perovskite SrTiO3 with 2 Y substituting for Ti and 1 O vacancy per 8 formula units (most favorable arrangement found, cell and ions relaxed, space group P1, referred to pseudo-cubic axes a ≤ b ≤ c) was studied in PBEsol (remark: the same calculation in r2SCAN+rVV10 missed its lab check; the cell is polar, so this may be a frozen ferroelectric's response; omits the quantum motion that keeps real SrTiO3 non-polar), where its frequency of the soft mode polarized along a equals 227 cm^-1, its soft-mode frequency ωs in the b direction equals 157 cm^-1, its frequency of the c-polarised soft phonon equals 72 cm^-1, its relative contribution of the soft mode to the lattice dielectric constant along a equals 0.11, its soft-mode dielectric strength normalised to the sum over all polar phonons (E ∥ b) equals 0.15 and its soft-mode share of the c-axis lattice permittivity equals 0.08.
Within rev-vdW-DF2//r²SCAN+rVV10, an inhibitor layer of trimethylamine (bound by NMe3 → C3H8N* + ½ H2) on clean Mo(110) surface (lateral cell area: 1.54 nm²) (remark: r2SCAN+rVV10 missed its lab check on layers' densities and losses; its electronic state is in doubt) is found to have a reaction energy per added molecule from 0 to 0.7 per nm² of -1.29 eV, a reaction energy per added molecule from 0.7 to 1.3 per nm² of -1.08 eV, a reaction energy per added molecule from 1.3 to 2 per nm² of -0.88 eV, a reaction energy per added molecule from 2 to 2.6 per nm² of -0.84 eV, a reaction energy per added molecule from 2.6 to 3.3 per nm² of -0.55 eV and a reaction energy per added molecule from 3.3 to 3.9 per nm² of 0.08 eV.
A surface Si atom (bonded to 3 O, and to O of the adsorbate; 2.3 Å below the adsorbate-free surface's top heavy atom) beside reacted O2 (turned into CH3O2 (with CH3 from the slab, on Si)) on α-cristobalite-type SiO2(101) with 4.9 CH3/nm² attached to surface silicon atoms (surface concentration Γ = 0.61 nm⁻²) was studied in HSE06 ΔSCF on r²SCAN+rVV10 geometries (remark: its lab check passed, but had no case like this; other products may be lower), where its Si 2p3/2 core ionization energy (relative to the vacuum level of the surface with no adsorbate, calibrated using one experimental peak) equals 107.64 eV and its Si 2p3/2 relative binding energy (substrate line set to zero) equals 0.18 eV.
the aqueous cleavage of the Si-As bond of SiH2(OH)-AsH2 (a cluster model of arsenic-doped silicon) by F⁻ (with 3 extra explicit water molecules and 1 M etchant, via an associative route) was studied in ωB97M-V/SMD//B3LYP-D4 (remark: this method missed its lab check), where its electronic energy of the product complex relative to the isolated reactants equals -88.8 kJ/mol.
SiMeCl3 adsorbed on bare α-Al2O3(0001) (coverage 0.73 per nm², reacted: split into SiCH3Cl2 (on Al and O) and Cl (on Al), 1 Si-Cl bond opened) was studied in rev-vdW-DF2//r²SCAN+rVV10 (remark: not checked against measurements; other products may be lower), where its energy change on reactive adsorption of the gas-phase molecule (negative if exothermic) equals -2.21 eV.
Within optB88-vdW//rev-vdW-DF2, cyclo[C(CH2CH3)(SiH3)CHCHCHCH] adsorbed on Co/Si-terminated CoSi2(110) (remark: the same calculation in rev-vdW-DF2 missed its lab check on binding energies) is found to have a harmonic free energy of adsorption at 10 Pa and 200 °C of 0.02 eV, a harmonic free energy of adsorption at 10 Pa and 300 °C of 0.32 eV and a harmonic free energy of adsorption at 10 Pa and 400 °C of 0.62 eV.
Within scalar-relativistic r²SCAN, a pair of neutral Se and Bi atoms in vacuum (lowest state found, referenced to the free atoms) (remark: not checked against measurements) is found to have a potential energy of interaction with the atoms 0.35 Å apart of 9682.8 eV, a potential energy of interaction with the atoms 0.4 Å apart of 6696.8 eV, a potential energy of interaction with the atoms 0.45 Å apart of 4727.5 eV, a potential energy of interaction with the atoms 0.5 Å apart of 3372.6 eV, a potential energy of interaction with the atoms 0.6 Å apart of 1821.4 eV and a potential energy of interaction with the atoms 0.7 Å apart of 1062.9 eV.
The band of the N-H stretch of hydrogen-bonded NH2 bonded to Al (one mode per cell) at the reacting site after the step N-H* + SiMe3(NMe2) → N-SiMe3* + HNMe2 on AlN(10-10) with 1 ML NH2 atop surface Al and 1 ML H atop surface N (one per site) (lateral cell size 0.9 nm²) was studied in PBEsol (remark: not checked against measurements; the product may have lower forms), where its infrared intensity per cell for polarization perpendicular to the surface equals 1.2 km/mol.